Calculated properties

HSE predicts that the complex formed by a substitutional fluorine impurity at the oxygen site and a substitutional fluorine impurity at the oxygen site in sinoite (N₂OSi₂) (most favourable atomic arrangement for each defect charge) (remark: the pair may not be bound; not checked against measurements) has a relaxation volume at charge +2, Fermi level at the top of the valence band of -1.3 Å³, an Ω_rel for q = +2 with EF at the conduction-band minimum of 17.3 Å³, a biaxial strain coefficient of the formation energy ((001) plane, tensile strain positive) in charge state +2, Fermi energy at the valence-band maximum of 55 meV/% and a ∂E_form/∂ε for [100] uniaxial loading with free lateral relaxation, tensile strain positive, charge +2, Fermi energy at the VBM of 98 meV/%. HSE06 on r2SCAN geometries gives a Ga atom (neighbours O at 1.83, 1.92 and 1.96 Å; H at 1.51 Å; nearest metal Ga at 2.85 Å; 1.51 Å from the defect) at interstitial H (charge -1; as H on metal; nearest metals Ga at 1.5 Å, Ga at 2.4 Å, Ga at 3.1 Å, Ga at 3.2 Å and Ga at 3.3 Å) in amorphous Ga2O3 (remark: such values missed their lab check; a learned potential made the glass; usually not the lowest form at this charge; the sign means little, as η is near 1) a ⁷¹Ga NMR quadrupolar coupling parameter C_Q of -39.7 MHz and an asymmetry parameter of the nuclear quadrupole interaction of 0.98. LC-ωPBE-D3(BJ)/SMD//B3LYP-D4 gives Si-O hydrolysis at SiF₂-O in ring SiF₂O(SiH₂O) (model cluster of strained SiO₂), H₃PO₄-assisted, aqueous (3 additional explicit H₂O, etchant at 1 mol L⁻¹, associative reaction path) (remark: this method missed its lab check; no saddle was found, so a constrained structure stands in for it; in ωB97M-V/SMD it lies below a neighboring minimum, so is no barrier from that side) an activation free energy from the separated reactants to the first transition state (Si–O bond formation) at 25 °C of 27.3 kJ/mol. LAK on r2SCAN geometries predicts that an O atom (bonded to 4 Zn; 3.22 Å from the defect) at an O vacancy (charge +2; the missing O was bonded to 5 Zn; nearest metals Zn at 2.3 Å, Zn at 2.3 Å, Zn at 2.4 Å, Zn at 2.6 Å and Zn at 2.7 Å) in a-GaZnO (Ga:Zn = 1:5) (remark: such values missed their lab check; a learned potential made the glass; includes a lasting rearrangement of the glass) has a ¹⁷O quadrupole coupling constant (C_Q) of 1.21 MHz.